{"compound": "a-InGaZnO4", "system": "H atom (neighbours Zn at 1.69 Å (which has 4 O), In at 1.85 Å (5 O); nearest O at 2.54 and 2.55 Å) at interstitial H (charge -1; as H on metal; nearest metals Zn at 1.7 Å, In at 1.8 Å, Ga at 2.9 Å, Zn at 3.0 Å and In at 3.2 Å)", "method": "LAK on r²SCAN geometries", "remark": "such values missed their lab check, which had only other elements; a learned potential made the glass; usually not the lowest form at this charge; includes a lasting rearrangement of the glass", "quadrupole coupling C_Q of ²H [MHz]": 0.077, "field-gradient asymmetry η": 0.15}